The (10-10) surface of Hf3Ti3GeSi2 [P-62m] (6.0 Å film) was studied in PBEsol, where its surface energy equals 2.68 J/m².
Within PBEsol, gold at the nickel position (AuNi) (site 2 of 4) in MnFe6Ni7 [P4/mmm, No. 123] (doped with 7.14% gold) is found to have a density of states within about 0.4 eV of the Fermi level of 0.910 states/eV per atom, a spin polarisation near the Fermi level of -11.17 %, a net spin moment of the cell of 41.62 μB and a largest spin moment on one atom of 2.641 μB.
Within WC, antimony at the tin position (SbSn) in La5AuSn2 [Pbam, No. 55] (doped with 25% antimony) is found to have a density of states within about 0.4 eV of the Fermi level of 1.102 states/eV per atom.
Within r2SCAN, a Sc3Sb2S(11-20) slab [P-3m1, No. 164] (d_slab = 7.8 Å) is found to have a mean distance to the nearest neighbour of 2.704 Å, a distance between the film's outermost nuclei of 6.631 Å and a shortest distance between two atoms of 2.536 Å.
Within HSE06, a (10-10) film of Rb2LiCrI6 (thickness t ≈ 14 Å (ordered-cell indices), Cl substitution at the outermost I sites) is found to have an ionization energy of 5.75 eV.
Pt substituting for Pd in ScPdNiSi3 [C2/m] (1 in 8) was studied in MACE-MPA-0 (machine-learned potential), where its substitution energy equals -0.43 eV.
TiNb2Ga4 [I4/mmm, No. 139] was studied in PBEsol+DMFT, where its largest lasting moment of a d shell in the paramagnet equals 0.160 μB, its largest instantaneous moment of a d shell equals 1.735 μB and its mass enhancement of the quasiparticles equals 1.164.
Within PBEsol+DMFT, cadmium at the iron position (CdFe) in strontium iron niobate (Sr2FeNbO6) [Fm-3m, No. 225] (1-in-4 replacement) is found to have a largest lasting moment of a d shell in the paramagnet of 4.493 μB and a largest instantaneous moment of a d shell of 4.549 μB.
a GaAl2AsSb2(1 0 0) slab [I-4m2, No. 119] (d_slab = 10.6 Å) was studied in PBEsol+D3(BJ), where its electron affinity equals 4.32 eV.
Heusler HoCu2In was studied in MACE-MPA-0 (machine-learned potential), where its formation energy equals -0.34 eV per atom.
A neutral silver vacancy defect (VAg) in Rh2AgZn3 [Cmmm, No. 65] (24-atom host supercell, chemical potentials taken from the elemental phases) was studied in r2SCAN, where its formation energy equals 0.40 eV.
Cadmium at the indium position (CdIn) in Mn3Pd4In [I4/mmm, No. 139] (1-in-4 replacement) was studied in r2SCAN, where its substitution energy equals 0.35 eV.
Within r2SCAN, a neutral oxygen vacancy defect (VO) (next to 1 Ru and 1 Ti) in Ba2TiRuO6 [P4/mmm, No. 123] (supercell size: 40 atoms) is found to have a density of states within about 0.4 eV of the Fermi level of 0.373 states/eV per atom.
Within PET-OMAD-S+D3(BJ) (machine-learned potential), a sheet of InSnTe [R-3m, No. 166] (N = 2 layers) is found to have a cleavage energy of 0.48 J/m².
Within optB88-vdW, bismuth at the lead position (BiPb) in Sr2CaPbSe4 [P2/m, No. 10] (1-in-4 replacement) is found to have a computed widest gap near the Fermi level of 1.909 eV and a computed gap between filled and empty levels of 0.000 eV.
A neutral O interstitial in beta-MnO2 [P42/mnm] (24-atom cell) was studied in PBEsol+DMFT, where its largest lasting moment of a d shell in the paramagnet equals 2.806 μB and its largest instantaneous moment of a d shell equals 3.038 μB.